crystal; symmetry; case; method; p-type power factor maximised over carrier concentration at 600 K for a 10 fs scattering time [μW/(cm K²)]; p-type PF_max (best axis, 600 K, τ = 10 fs) [μW/(cm K²)]; p-type PF_best/PF_worst at 600 K and the optimal doping for the best axis
Mg2CdZnS4; Pmn21; temperature: 600, bands: hse06, doping: 21; Boltzmann transport at a constant relaxation time (r2SCAN's bands fitted to HSE06's, with spin-orbit coupling); 33.4; 38.6; 1.5
Cd4ZnTe5; R3m; temperature: 600, bands: hse06, doping: 21; Boltzmann transport at a constant relaxation time (r2SCAN's bands fitted to HSE06's, without spin-orbit coupling); 28.1; 31.8; 1.5